formula	symmetry	case	theory	result
C5H9N9O2S	P-1, #2	-	r²SCAN+rVV10	elastic stiffness constant C11 22.8 GPa; elastic stiffness constant C12 17.9 GPa; elastic stiffness constant C13 13.1 GPa; elastic stiffness constant C22 34.7 GPa; elastic stiffness constant C23 12.4 GPa; elastic stiffness constant C33 37.3 GPa
ZrIBr2	Ama2, #40	-	r²SCAN+rVV10	Zr-site μ_spin magnitude (incl. SOC) 0.18 μ_B
ZnIrRhBa	R3m, #160	-	r2SCAN	avg. Bader vol. (Ba) 28.8 Å3; avg. Bader vol. (Rh) 21.3 Å3; avg. Bader vol. (Ir) 27.4 Å3; avg. Bader vol. (Zn) 15.9 Å3
Ni3Mg2Ge	P6_3/mmc, #194	-	r2SCAN	reflectivity for light of wavelength 450 nm 48 %; reflectivity for light of wavelength 550 nm 53 %; reflectivity for light of wavelength 633 nm 61 %; reflectivity for light of wavelength 650 nm 62 %
Y3RhCu2	P-3m1	-	r2SCAN	volume per atom 20.5 Å3/atom
MnTa2O6	Pbcn	-	r²SCAN+U	average spin moment per Mn atom including induced moments 5 μ_B
Al2Au8Ge	C2/m, #12	-	r2SCAN	unscreened Drude plasma energy 5.36 eV; lowest bare plasma energy over all polarisations 5.01 eV; −ε′/ε″ (633 nm) 0.98; solar energy absorption of an opaque layer 25 %; visible light transmission (VLT) through a 10 nm film 21 %; width of the energy range where the principal components of Re ε differ in sign 0.00 eV
PbCs2Br3F	Immm, #71	-	r²SCAN shifted to the HSE06 gap with spin–orbit coupling	refractive index along the a axis at 589 nm 1.78; refractive index along the b axis at 589 nm 2.20; refractive index nc at 589 nm 1.95
PdCo2La5	I4/mcm, #140	-	r2SCAN	magnetic moment per atom 0.00 μB/atom
Au2Mg3	I4/mmm, #139	-	r2SCAN	mean net atomic charge of Mg from Bader analysis 1.54 e; mean net atomic charge of Au from Bader analysis -2.30 e
NpPdNi2O8	Cmmm, #65	-	r²SCAN+U	Vzz(Ni) 0.22 ×10²¹ V/m²; asymmetry parameter of the electric field gradient at Ni 0.76; Ni NQCC (absolute value) 0.881 MHz; highest nuclear quadrupole resonance frequency of nickel 0.481 MHz
Ag4GeSb3Te8	R-3m	-	r²SCAN+rVV10	wavelength of the reflectance dip 740 nm; R at the reflectance dip 57 %
Ag2BaF5	C2/m, #12	-	HSE06	magnitude of the largest Ag magnetic moment within atomic spheres 0.29 μ_B
EuTaO4	C2/c	-	HSE06	calculated minimum direct band gap 3.41 eV
IrNiLiO4	Imma, #74	-	r²SCAN+U	electron effective mass along c 0.23 mₑ; me* along a 1.8 mₑ; electron effective mass along b 9.1 mₑ
SnAuSbTe3	P2_1/m, #11	-	r²SCAN+rVV10 shifted to the HSE06 gap	refractive index along the b axis at 589 nm 4.72; principal refractive index at 589 nm (axis close to the bc-plane normal) 4.25; principal refractive index at 589 nm (axis inclined 7° to c) 5.49
Ta3La2O8S2	Pnnm, #58	-	r²SCAN shifted to the HSE06 gap	calculated E_onset − Eg 0.24 eV; optical absorption edge at 10 μm⁻¹ (direct transitions only) 2.86 eV; direct-transition absorption coefficient α(589 nm) 1.1 per μm; limiting efficiency of a 0.5-micrometre-thick solar cell based on the direct absorption spectrum 16.8 %
NpMnAc2O8	P-1, #2	-	r2SCAN	ΔHf -2.97 eV/atom
RhPdF6	P2_1/c, #14	-	r2SCAN	pressure coefficient of the band gap dE_g/dP 35.2 meV/GPa; calculated derivative of the band gap with respect to ln V -1.77 eV; calculated direct band gap deformation potential ∂Eg,dir/∂ln V -0.67 eV; log-log slope of magnetic moment versus volume 1.60; bulk modulus 50.2 GPa
SnYCsTe3	P2_1/m, #11	-	r²SCAN+rVV10	valence-band separation Ev1 − Ev2 0.28 eV
NaIF6	R-3, #148	-	r2SCAN	E above hull 31 meV atom⁻¹; cohesive energy 2.92 eV/atom; crystal density 3.44 g/cm³; formation enthalpy with spin-orbit coupling -1.958 eV/atom
IST (In3SbTe2)	Immm, #71	121Sb Mössbauer effect	r²SCAN+rVV10	δIS (Sb, rel. to InSb) -0.63 mm/s; nuclear quadrupole coupling constant of antimony 1.33 mm/s; Vzz(Sb) -3.04 ×10²¹ V/m²; asymmetry parameter of the electric field gradient at Sb 0.86
Te2SO4F6	P212121	-	HSE06	calculated energy gap 5.67 eV
Pd2Mg3Ca	P6/mmm, #191	-	r2SCAN	B0 60 GPa